Calculated properties

Within r²SCAN+rVV10, rhombohedral B2 O6 Sn1 Ti1 (space group R-3) is found to have a bulk modulus K of 125 GPa.

Within r²SCAN, rhombohedral F48 Ti7 Y1 Zn8 (space group R-3) is found to have a bulk modulus K of 20 GPa.

Within r²SCAN+rVV10, tetragonal La16 Pd15 Sb32 Ti1 (space group I-42m) is found to have a bulk modulus K of 72 GPa.

monoclinic N6 Sc5 Ti1 (space group C2/m) was studied in r²SCAN, where its bulk modulus K equals 227 GPa.

Within r²SCAN, lanarkite (Pb2O(SO4)) is found to have a bulk modulus K of 45 GPa.

cubic Ca1 O2 (space group Pa-3) was studied in r²SCAN, where its bulk modulus K equals 101 GPa.

Within r²SCAN, monoclinic Ba1 Bi2 O4 (space group C2/m) is found to have a bulk modulus K of 19 GPa.

Within PBEsol, tetragonal Ga1 V7 (space group I4/mmm) is found to have a bulk modulus K of 188 GPa.